{"compound": "TaNi₆Sn", "space_group": "P4/mmm", "method": "r²SCAN", "absorption of a small sphere in water (400 to 700 nm) [μm²/μm³]": 12, "absorption of a small sphere in water (700 to 1350 nm) [μm²/μm³]": 2.7}
{"compound": "Au₂GeBr₆", "space_group": "C2/c", "method": "r2SCAN+rVV10", "field gradient Vzz (Ge) [×10²¹ V/m²]": -0.34, "field gradient's asymmetry (Ge)": 0.81, "quadrupole coupling size (Ge) [MHz]": 1.62, "highest NQR line (Ge) [MHz]": 0.255}
{"compound": "Sr₂ErPaS₆", "space_group": "P2₁/c", "method": "r2SCAN+rVV10", "distance to the next valence band [eV]": 0.00}
{"compound": "Mg₈PdGa₂", "space_group": "C2/m", "method": "r²SCAN", "electrons per atom (filled shells, Pd 4d)": 9.7, "band centre from the Fermi level (filled shells, Pd 4d) [eV]": -3.45, "electrons per atom (filled shells, Ga 4s)": 1.7, "band centre from the Fermi level (filled shells, Ga 4s) [eV]": -6.44, "electrons per atom (filled shells, Ga 4p)": 3.9, "band centre from the Fermi level (filled shells, Ga 4p) [eV]": -2.45}
{"compound": "Sr₂AgPtO₆", "space_group": "P2₁/c", "method": "r²SCAN", "calculated band gap with spin-orbit coupling [eV]": 0.00}
{"compound": "VRh₄Zn₂Ga", "space_group": "P4/mmm", "method": "r²SCAN", "volume [Å³ per atom]": 13.3}
{"compound": "SrCa₃Au", "space_group": "Cm", "method": "r²SCAN", "resistivity times mean free path along worst axis [×10⁻¹⁶ Ω m²]": 37.4, "spin polarisation of current [%]": 2}
{"compound": "SnSb₄Se₇", "space_group": "P3̄m1", "method": "r2SCAN+rVV10", "electron density of states mass [m_e]": 0.17, "effective density of conduction states at 300 K [per cm³]": 1.8e+18, "distance to the next conduction band [eV]": 0.14, "hole mass [m_e]": 0.30, "hole density of states mass [m_e]": 0.28, "effective density of valence states at 300 K [per cm³]": 3.6e+18}
{"compound": "C9H11NO6S", "space_group": "P-1", "method": "r2SCAN+rVV10", "hole mass (along a) [m_e]": 5.3}
{"compound": "HfRuC", "space_group": "P6̄2m", "method": "r²SCAN", "plasma frequency [eV]": 4.14, "rms Fermi velocity [×10⁵ m/s]": 4.34, "resistivity times mean free path [×10⁻¹⁶ Ω m²]": 12.9, "lowest plasma frequency [eV]": 1.75, "highest plasma frequency [eV]": 6.73, "resistivity times mean free path along best axis [×10⁻¹⁶ Ω m²]": 4.98}
{"compound": "LiLa₂US₆", "space_group": "P2₁/c", "method": "r2SCAN shifted to the HSE06 gap", "refractive index at long wavelengths": 2.45, "electronic permittivity": 6.00, "refractive index at 589 nm": 2.58, "birefringence at long wavelengths": 0.040, "birefringence at 589 nm": 0.044, "Abbe number": 14}
{"compound": "Cu₆CrO₈", "space_group": "Fm3̄m", "method": "r2SCAN+U", "electrons per atom (filled shells, Cu 3d)": 9.2, "band centre from the valence band top (filled shells, Cu 3d) [eV]": -4.42, "electrons per atom (filled shells, Cr 3d)": 3.9, "band centre from the valence band top (filled shells, Cr 3d) [eV]": -3.63, "electrons per atom (filled shells, O 2p)": 5.1, "band centre from the valence band top (filled shells, O 2p) [eV]": -4.32}
{"compound": "ScMg₃Pt₁₂", "space_group": "P4/mmm", "method": "r²SCAN", "mean Bader basin volume (Sc) [Å³]": 9.0, "mean Bader basin volume (Mg) [Å³]": 4.9, "mean Bader basin volume (Pt) [Å³]": 18.4}
{"compound": "Ta2V2Mo3", "space_group": "C2/m", "method": "r²SCAN", "remark": "metallic, and in good metals electrons carry most of the heat", "bulk over shear modulus": 3.42, "longitudinal sound speed [km/s]": 5.25, "transverse sound speed [km/s]": 2.41, "mean sound speed [km/s]": 2.71, "Debye temperature [K]": 324, "minimum lattice thermal conductivity [W/(m K)]": 0.90}
{"compound": "Re₂SeS₃", "space_group": "P1̄", "method": "r2SCAN+rVV10", "mean electron effective mass [electron masses]": 0.71}
{"compound": "SrFe2O(BO3)2", "space_group": "R32", "method": "r2SCAN+U shifted to the HSE06 gap", "refractive index at long wavelengths": 1.68, "electronic permittivity": 2.81, "refractive index at 589 nm": 1.71, "birefringence at long wavelengths": 0.080, "birefringence at 589 nm": 0.097, "Abbe number": 27}
{"compound": "FrTlCuF₆", "space_group": "Imma", "method": "r2SCAN shifted to the HSE06 gap", "onset of direct absorption at 1 per μm [eV]": 3.41, "calculated onset above band gap [eV]": 0.31, "onset of direct absorption at 10 per μm [eV]": 3.53, "direct absorption at 589 nm [per μm]": 0.00, "efficiency of an ideal solar cell 0.5 μm thick by direct absorption [%]": 1.4}
{"compound": "SrPb₂US₆", "space_group": "R3", "method": "r2SCAN+rVV10", "mean Bader basin volume (Sr) [Å³]": 19.1, "mean Bader basin volume (Pb) [Å³]": 25.7, "mean Bader basin volume (U) [Å³]": 17.6, "mean Bader basin volume (S) [Å³]": 31.5}
{"compound": "Mg₄Pd₂In", "space_group": "P6₃/mmc", "method": "r²SCAN", "resistivity times mean free path along worst axis [×10⁻¹⁶ Ω m²]": 17.1}
{"compound": "CuNb2Se4S2", "space_group": "C2/m", "method": "r2SCAN+rVV10", "elastic constant (C44) [GPa]": 20.5, "elastic constant (C55) [GPa]": 12.4, "elastic constant (C66) [GPa]": 7.2, "elastic constant (C15) [GPa]": 1.0, "elastic constant (C25) [GPa]": 2.8, "elastic constant (C35) [GPa]": 16.7}
{"compound": "Ag₇VF₁₂", "space_group": "R3̄", "method": "r2SCAN with spin–orbit coupling", "magnetic anisotropy constant [MJ/m³]": -0.18, "magnetic anisotropy energy [meV per magnetic atom]": -0.34}
{"compound": "Mo₂As₃", "space_group": "C2/m", "method": "r²SCAN", "electrons per atom (filled shells, Mo 4d)": 5.4, "band centre from the Fermi level (filled shells, Mo 4d) [eV]": -2.70, "electrons per atom (filled shells, As 4s)": 1.6, "band centre from the Fermi level (filled shells, As 4s) [eV]": -11.32, "electrons per atom (filled shells, As 4p)": 3.3, "band centre from the Fermi level (filled shells, As 4p) [eV]": -3.64}
{"compound": "Ca₂Pt₃ZnSi₄", "space_group": "P4̄m2", "method": "r²SCAN", "resistivity times mean free path along worst axis [×10⁻¹⁶ Ω m²]": 23.0}
{"compound": "Sr₃Au₂In₇", "space_group": "R3̄m", "method": "r²SCAN", "permittivity at 633 nm (ε1)": -14, "permittivity at 633 nm (ε2)": 16}
{"compound": "HfZr2As3", "space_group": "Immm", "method": "r²SCAN", "bulk modulus [GPa]": 128}
{"compound": "Ca4IrCu", "space_group": "C2/c", "method": "r²SCAN", "states at Fermi level with spin-orbit coupling [per eV per atom]": 0.53, "cohesive energy with spin-orbit coupling [eV/atom]": 3.30}
{"compound": "τ-Ni₂₁B₆Sb₂", "method": "r²SCAN", "unscreened plasma energy of free electrons [eV]": 2.42, "plasmonic quality −ε1/ε2 at 633 nm": 0.24, "sunlight absorbed by an opaque piece [%]": 41, "daylight through a 10 nm film [%]": 30, "mean interband ε2 from 800 to 2500 nm": 44}
{"compound": "C₁₈H₂₄Au₂Cl₂N₈P₂", "space_group": "P1̄", "method": "r2SCAN+rVV10", "elastic constant (C44) [GPa]": 3.6, "elastic constant (C55) [GPa]": 6.0, "elastic constant (C66) [GPa]": 3.6, "elastic constant (C14) [GPa]": -2.2, "elastic constant (C15) [GPa]": 1.4, "elastic constant (C16) [GPa]": 2.9}
{"compound": "AgBiCo₂F₈", "space_group": "Cmmm", "method": "r2SCAN+U", "electrons per atom (filled shells, Co 3d)": 7.1, "band centre from the valence band top (filled shells, Co 3d) [eV]": -2.78, "electrons per atom (filled shells, F 2p)": 5.7, "band centre from the valence band top (filled shells, F 2p) [eV]": -4.49}
{"compound": "SrRhO₃", "space_group": "I4/mcm", "method": "r²SCAN", "mean Bader basin volume (Sr) [Å³]": 15.3, "mean Bader basin volume (Rh) [Å³]": 10.6, "mean Bader basin volume (O) [Å³]": 11.6}
{"compound": "K₂AgAuH₆", "space_group": "I4/mmm", "method": "r²SCAN", "mean electron effective mass [electron masses]": 0.54}
{"compound": "SrAu₆Zn", "space_group": "P4/mmm", "method": "r²SCAN", "volume [Å³ per atom]": 20.8}